First-principles data

Calculations on the ligand transfer F* + HI → I* + HF, which hands I to a top Hf atom (originally bonded to 5 F and 3 O) on HfO2(-111) (monoclinic, fluorinated surface, 18.3 F/nm²) (A = 1.31 nm² per surface cell) with ωB97M-V//r2SCAN+rVV10 (remark: r2SCAN+rVV10 missed its lab check on barriers; a lower path may exist; the starting site has a lower form; the surface is metastable, as it has a lower form) yield an intrinsic barrier from the adsorbed state of 0.95 eV, an apparent activation barrier relative to the separated reactants of 0.54 eV, a reverse activation energy from the adsorbed products of 0.34 eV and a maximum energy climb along the path through desorption, from any state to a later one of 1.00 eV. Calculations on a single gas-phase pair of neutral C and O atoms (lowest-energy state found, classical scattering from the repulsive branch, as a function of c.m. collision energy) with scalar-relativistic LDA (remark: not checked against measurements) yield a transport cross section at 100 eV of 1.09 Å², a transport cross section at 300 eV of 0.617 Å², a transport cross section at 1000 eV of 0.228 Å² and a transport cross section at 3000 eV of 0.0755 Å². Calculations on a Hf atom (in Cl3Hf; bonded to 3 Cl, and to 2 O of the surface) of the adsorbed product of the step O-H* + HfCl4 → O-HfCl3* + HCl on hydroxylated wurtzite ZnO(0001), with 5.6 bridging OH per nm² (coverage 0.92 per nm²) with HSE06 ΔSCF on r2SCAN+rVV10 geometries (remark: not checked against measurements; the slab has an unscreened polarization field; the product may have lower forms; less sure for a transition metal in a compound) yield a Hf 4f7/2 binding energy shift relative to Hf bonded to 4 Cl in gas-phase HfCl4 of -4.97 eV. With B2GP-PLYP-D3(BJ)//ωB97X-D3(BJ), we obtain for the gas-phase dissociative ionization e⁻ + MoCp2(OH)2 → MoCp(OH)2⁺ + Cp + 2 e⁻ (remark: not checked against measurements; a ground state's spin is unsure) a 0 K thermochemical threshold energy of 8.92 eV. With PW6B95-D3(BJ)//ωB97X-D3(BJ), we obtain for the vapor-phase conversion of RhCl3 and BH3 into RhHCl2 and BH2Cl by exchange of ligands (remark: not checked against measurements; a ground state's spin is unsure; part of the path wasn't followed, so the barrier may be higher) a TS enthalpy at 298 K relative to separated reactants (singlet pathway, step 1 of 2) of -140.2 kJ/mol. Calculations on a single gas-phase pair of neutral Rb and Re atoms (lowest-energy electronic solution found) with scalar-relativistic r2SCAN yield an energy of the next electron configuration found above the lowest at 1.4 Å separation of 0.12 eV, an energy of the next electron configuration found above the lowest at 1.6 Å separation of 0.07 eV, an energy of the next electron configuration found above the lowest at 1.8 Å separation of 0.49 eV, an energy of the next electron configuration found above the lowest at 2 Å separation of 0.12 eV, an energy of the next electron configuration found above the lowest at 2.2 Å separation of 0.33 eV and an energy of the next electron configuration found above the lowest at 2.4 Å separation of 0.41 eV. With PBEsol ΔSCF on r2SCAN+rVV10 geometries, we obtain for a surface Zn atom (bonded to 4 O; 1.6 Å below the adsorbate-free surface's top heavy atom) beside reacted Ta(NMe2)5 (split into C8H24N4Ta (on Ga and O) and C2H6N (on Ga)) on bare amorphous InGaZnO4 substrate (coverage = 0.86/nm2) (remark: its lab check passed, but had no case like this; one small patch, and a learned potential made the glass; other products may be lower) a zinc 2p3/2 core-electron binding energy shift (ΔCEBE) from the same level in the substrate of -0.09 eV. Calculations on an O vacancy in alpha-quartz SiO2 (total magnetic moment 0 μB for q = 0 and 1 μB for q = -1) with DFT (r2SCAN) (remark: the same atoms are lower as another defect; one charge would lose its carrier to a band) yield a mass-weighted lattice relaxation ΔQ between the 0 and -1 charge states of 4.39 amu^½ Å and a largest shift in atomic position between the relaxed 0 and -1 charge states of 0.51 Å. Calculations on the reaction Al(CH3)3(g) + H* → Al(CH3)2* + CH4(g) (exchange with a surface group; the two bonds swap partners) at a surface C atom on 4H-SiC(000-1):H surface (lateral cell size 0.98 nm²) with RPBE//r2SCAN+rVV10 (remark: not checked against measurements) yield a barrier height ΔE‡ referenced to the adsorbed reactant state of 1.78 eV, a transition state energy ETS referenced to the non-interacting reactants of 2.02 eV, a reverse activation energy relative to the adsorbed products of 2.03 eV and a largest energy rise from any state to any later state along the reaction coordinate, including product desorption of 2.02 eV. With transition-state theory on rev-vdW-DF2//r2SCAN+rVV10 (no better than guessing on published processes), we obtain for the initial uptake of bis(ethylcyclopentadienyl)ruthenium after the inhibitor aniline (100 Pa; a full layer wherever it stays) on bare Ru(0001) vs. methylated a-SiO2 as a SiOCH model (2.8 nm⁻² Si-CH3, 1.4 nm⁻² OH) (precursor pressure of 10 Pa) (remark: this method missed its lab check on sticking probabilities; first steps on ideal surfaces, not a film's selectivity; one patch of a glass that a learned potential made; the limits are for a further step that takes 1 s or no time; the slab may have a lower form; this approach missed its lab check on selectivity; uptake on Ru(0001) may be too high; uptake on SiOCH is rough) a lower estimate of log10 of the relative uptake rate, Ru(0001) vs. SiOCH, at T = 150 °C of 19.1 and an upper limit of log10 of the uptake rate on Ru(0001) over that on SiOCH at 150 °C of 22.0. Calculations on an isolated slab with 3 metal-atom layers built from bulk Fm-3m ZrO2 in the (110) orientation (pristine surface, fixed symmetry) with HSE06 on r2SCAN+rVV10 geometries (remark: not checked against measurements) yield a bulk energy difference ΔE, parent phase minus monoclinic (P21/c) phase of 169.9 meV per cation. With transition-state theory on r2SCAN+rVV10, we obtain for the reaction [C8H17S]* + MoCl5 → Cl* + [C8H17S]MoCl4 at a full inhibitor layer of 1-octanethiol (bound by OctSH + OH* → C8H17S* + H2O; 4.5 per nm²) on a-Al2O3 with a surface OH coverage of 7.2 per nm² (supercell area 1.11 nm², p_gas = 10 Pa) (remark: not checked against measurements; from a constrained structure, not a true saddle; one patch of a glass that a learned potential made; the separated products may be too high; the slab has a lower form; the top may be a constrained point on the way into the layer; with estimated vibrations) a common logarithm of the net per-site reaction rate in s⁻¹ at 250 °C, competition from other reactions ignored of -3.2, a common logarithm of the net per-site reaction rate in s⁻¹ at 400 °C, competition from other reactions ignored of -2.6 and a common logarithm of the net per-site reaction rate in s⁻¹ at 550 °C, competition from other reactions ignored of -2.2. Calculations on CaZrO3 perovskite ((001) layer biaxially strained by -1%, P21/m space group, pseudocubic a axis no longer than b) with DFT-LDA (remark: not checked against measurements) yield an a-axis length of 3.915 Å, a lattice parameter b of 3.915 Å, a lattice parameter c of 3.986 Å, a V/f.u. of 61.05 Å^3, an average M–X–M angle between connected octahedra of 143.6 deg and a largest deviation of α, β or γ from 90° of 2.1 deg. With scalar-relativistic PBE0, we obtain for an isolated pair of neutral Kr and La atoms (lowest electronic state found, relative to the separate atoms) (remark: not checked against measurements) an interaction energy ΔE_int at 0.35 Å of 7924.8 eV, an interaction energy ΔE_int at 0.4 Å of 5416.3 eV, an interaction energy ΔE_int at 0.45 Å of 3847.9 eV, an interaction energy ΔE_int at 0.5 Å of 2836.8 eV, an interaction energy ΔE_int at 0.6 Å of 1645.6 eV and an interaction energy ΔE_int at 0.7 Å of 974.8 eV. With transition-state theory on rev-vdW-DF2//r2SCAN+rVV10, we obtain for the reaction MoCp2H2 → C10H11Mo* + H* (by C-H scission; MoCp2H2 = bis(cyclopentadienyl)dihydridomolybdenum) on clean ruthenium (0001) surface (supercell area 1.01 nm², p_gas = 10 Pa) (remark: this method missed its lab check on sticking probabilities; assumes that the H is carried off; crowded by its periodic images; the adsorbed molecule has a nearly broken bond) a common logarithm of the net per-site reaction rate in s⁻¹ at 150 °C, competition from other reactions ignored of 4.0, a common logarithm of the net per-site reaction rate in s⁻¹ at 250 °C, competition from other reactions ignored of 4.2, a common logarithm of the net per-site reaction rate in s⁻¹ at 350 °C, competition from other reactions ignored of 4.1 and a common logarithm of the net per-site reaction rate in s⁻¹ at 450 °C, competition from other reactions ignored of 4.1. Calculations on a freestanding 1.11-nm-thick (111)-oriented thin film of Ir (space group Fm-3m, #225) (5-atomic-layer slab, ordered O adsorption on the top side at a coverage of 7.8 × 10¹⁴ atoms/cm², conduction along [10-1] at 300 K) with DFT (r2SCAN) (remark: not checked against measurements) yield a G_ball/W of 21.5 G₀/nm, a specific ballistic conductance Gb/A of 1.50 ×10¹⁵ S/m², a Sharvin conductance per unit area relative to the bulk value of 0.748 and a conductivity relative to bulk at the same constant relaxation time of 0.497. Calculations on the gas-phase dissociation BFI → BF + I with B2GP-PLYP-D3(BJ)//ωB97X-D3(BJ) (remark: not checked against measurements) yield a bond dissociation energy (BDE) at 0 K of 1.33 eV. With HSE06 on r2SCAN+rVV10 geometries, we obtain for zinc blende AlN doped with 16.7% Y on the cation sites (zero pressure, one Al40Y8N48 SQS) (remark: not checked against measurements) a ΔE vs. wurtzite (B4) of -10.6 meV per formula unit. Calculations on one NH3 molecule in amorphous SiO2 with one OH group to six Si (modelled as Si36O75H6) (at one cell's bottleneck, in a ring of 10 Si and 10 O atoms, centred 2.21 Å from the nearest atom of the undisturbed glass, closest contact H to O 2.02 Å) with rev-vdW-DF2 on r2SCAN+rVV10 geometries (remark: not checked against measurements; the glass is a bond-switching model; a lower path may be missing) yield a percolation barrier for permeation through the glass, measured from the free gas of 0.43 eV and a diffusion activation energy ED (maximum along the most favourable pathway through the glass, measured from the most stable site) of 1.34 eV. With RPBE, we obtain for the impurity-diffusion jump of one manganese atom into a neighboring copper vacancy in Cu (space group Fm-3m, #225) (jump distance 2.53 Å, fractional displacement (0, 0.5, 0.5)) (remark: not checked against measurements) a forward hop barrier of 0.53 eV. Calculations on the dissociation of adsorbed CHCO into adsorbed CHC and O on Ni(111) with harmonic transition-state theory on optB88-vdW//rev-vdW-DF2 (remark: the same calculation in rev-vdW-DF2 missed its lab check on barriers) yield a log₁₀ of the forward rate constant kf (s⁻¹) at 200 °C of -5.2, a log₁₀ of the forward rate constant kf (s⁻¹) at 300 °C of -2.1, a log₁₀ of the forward rate constant kf (s⁻¹) at 400 °C of 0.1 and a log₁₀(k_−1/s⁻¹), reverse step, per site with θ = 1 for each reacting adsorbate, T = 300 °C of -2.7. Calculations on the aqueous reaction HF + Ge(OH)3(NHGeH3) → GeH3(NH2) + GeF(OH)3 (undissociated molecules at 1 mol/L in pure water, no explicit solvent) with LC-ωPBE-D3(BJ)/SMD//B3LYP-D4 (remark: checked against only a few measurements; the continuum hydrates HF too weakly) yield a free energy of reaction ΔGr (T = 25 °C) of -32.5 kJ/mol. With DD-PBE0, we obtain for oxygen vacancy in amorphous In–Ga–O (In:Ga = 3:1) (average of all samples) (remark: a learned potential made the glass; not checked against measurements; some of its traps are shallow in r2SCAN, and may ionise in a larger cell) a CTL (+2/0) depth from the CBM, most stable site at each charge of -0.19 eV. With DFT (r2SCAN), we obtain for orthorhombic antipolar ZrO2 (space group No. 61, Pbca) containing aluminum on 12.5% and niobium on 12.5% of its cation sites (zero pressure, one Zr24Al4Nb4O64 SQS) (remark: not checked against measurements) a shortest pseudocubic lattice parameter of 4.977 Å, a second-longest pseudocubic lattice parameter of 5.051 Å and a longest pseudocubic lattice parameter of 5.199 Å. Calculations on electron-impact cracking of WOCl4(OH2) gas to WOCl3(OH2)⁺ + Cl + 2e⁻ with r2SCAN-D4//ωB97X-D3(BJ) (remark: not checked against measurements) yield a 0 K thermochemical threshold energy of 10.57 eV. With RPBE ΔSCF on r2SCAN+rVV10 geometries, we obtain for a W atom (bonded to 6 F, and to O of the surface) of intact adsorbed WF6 on O(2×1)/Mo(110) with threefold-hollow adsorption at θ_O = 0.5 (coverage = 0.89/nm2) (remark: not checked against measurements; less sure for a transition metal in a compound) a W 4f7/2 BE shift from W with 6 bonded F neighbors in WF6 vapor (WF of the adsorbate-free surface added) of -5.44 eV. With r2SCAN-D4/SMD//B3LYP-D4, we obtain for the aqueous cleavage of the Ga-N bond of [Ga(OH)3-NH2]⁻ (a cluster model of GaN in an alkali) by F⁻ (pathway with the entering group first bound to the metal, at 1 M etchant with 3 more explicit waters) (remark: this method missed its lab check; continuum solvation is poor at so high a charge; includes the metal's uptake of water; the metal may hold too few waters) a free energy of the pre-reaction complex with respect to the isolated reactants at 25 °C of -2.6 kJ/mol, an activation free energy from the separated reactants to the first transition state (Ga–F bond formation) at 25 °C of 33.3 kJ/mol, a Gibbs energy with respect to the infinitely separated reactants of the intermediate with the bond intact and a new group other than water coordinated to the metal at 25 °C of 14.3 kJ/mol, a ΔG of TS2 vs. separated reactants (Ga–N cleavage, 25 °C) of 24.7 kJ/mol and a Gibbs free energy change from the separated reactants to the product complex at 25 °C of 1.6 kJ/mol. Calculations on an O atom (neighbours Zn at 1.96 Å (which has 4 O), Zn at 1.99 Å (4 O), In at 2.05 Å (5 O); 3.53 Å from the defect) at an O vacancy (charge 0; the missing O was bonded to 2 In and 1 Ga; nearest metals Ga at 1.5 Å, In at 1.8 Å, Zn at 3.2 Å, In at 3.3 Å and Zn at 3.4 Å) in amorphous InGaZnO_x (In/Ga/Zn molar ratio 5/1/6) with HSE06 on r2SCAN geometries (remark: such values missed their lab check; a learned potential made the glass; includes a lasting rearrangement of the glass; the sign means little, as η is near 1) yield a ¹⁷O quadrupolar coupling constant C_Q of -4.20 MHz and a quadrupolar asymmetry of 0.91. Calculations on O-adsorbed Al(111) (θ = 3.6 O/nm², initially adsorbate-free surface) (A = 0.83 nm² per surface cell) with r2SCAN+rVV10 yield a broken back-bond count per simulation cell of 0.0. Calculations on a W(110)/a-HfO2/W(110) sandwich structure with 6.2 additional oxygen atoms per square nanometre (interface index 2) with DFT (r2SCAN) (remark: one small model of the interface) yield a density per area of W–Hf bonds joining the electrode to the oxide of 0.9 per nm², a mean length of W-Hf bonds joining the electrode to the oxide of 3.38 Å, a density per area of W–O bonds joining the electrode to the oxide of 29.9 per nm² and a mean length of W-O bonds joining the electrode to the oxide of 2.15 Å. Calculations on one Nb atom on a perfect, vacancy-free 1T-TiS2 ML sheet (freestanding) with RPBE on r2SCAN+rVV10 geometries (remark: not checked against measurements; a lower state that displaces an atom of the sheet isn't counted) yield a penetration barrier through the sheet from the most stable site of 1.68 eV. Calculations on MoO2Cl2* dissociation to MoOCl2* + O* over O-precovered (7.3 nm⁻²), Si-terminated tetragonal MoSi2(112) (lateral cell area: 1.24 nm²) with RPBE//rev-vdW-DF2 (remark: the layer has a lower arrangement that the search missed; the surface itself rearranges; may include a further rebuilding of the surface; only an estimate, as no saddle converged) yield an apparent activation barrier, referenced to the gas-phase reactant of -1.22 eV.